DFT results

Q: What does PET-OMat-S (machine-learned potential) give for cubic RuCoNiAl in F-43m?
A: The volume per atom is 12.3 A^3/atom.